- wurtzite CdSe (P63mc) with I on 1.39% of the Se sites (2.4×10²⁰ cm⁻³), periodic array of neutral dopants, at the undoped r2SCAN+rVV10 lattice: r2SCAN (remark: not checked against measurements) average linear lattice expansion if the cell were free to relax 0.209 %, c-axis strain ε$_c$ for an unconstrained cell 0.263 %, eigenstrain perpendicular to the c axis 0.183 %, doping-induced linear strain coefficient β (ε = βN) 8.57 Å3, calculated change in E$_g$ due only to the lattice strain from the dopants -0.016 eV
- wz-CdS (P6_3mc) with 1.39% I substitution on the S sublattice, 2.8×10²⁰ cm⁻³, periodic dopants (q = 0), undoped r2SCAN+rVV10 cell: r2SCAN (remark: not checked against measurements) average linear lattice expansion if the cell were free to relax 0.256 %, c-axis strain ε$_c$ for an unconstrained cell 0.331 %, eigenstrain perpendicular to the c axis 0.219 %, doping-induced linear strain coefficient β (ε = βN) 9.24 Å3, calculated change in E$_g$ due only to the lattice strain from the dopants -0.021 eV
- Al-doped MgZnO$_2$ (Pmc2₁) with 3.12% of the Mg sites replaced by Al (6.6×10²⁰ cm⁻³), ordered alloy, neutral dopants in a periodic supercell, undoped r2SCAN lattice parameters: r2SCAN (remark: not checked against measurements) average linear lattice expansion if the cell were free to relax 0.015 %, Δa/a₀ on relaxing the cell -0.025 %, lattice strain along b if the cell were freed -0.029 %, c-axis strain ε$_c$ for an unconstrained cell 0.100 %, doping-induced linear strain coefficient β (ε = βN) 0.23 Å3, calculated change in E$_g$ due only to the lattice strain from the dopants -0.003 eV
- Si-substituted BP (F-43m, 1.56% Si occupancy on the P site, 6.7×10²⁰ cm⁻³), periodic dopants in charge state q = 0, undoped lattice parameters from r2SCAN: r2SCAN (remark: not checked against measurements) average linear lattice expansion if the cell were free to relax 0.035 %, doping-induced linear strain coefficient β (ε = βN) 0.52 Å3, calculated change in E$_g$ due only to the lattice strain from the dopants 0.001 eV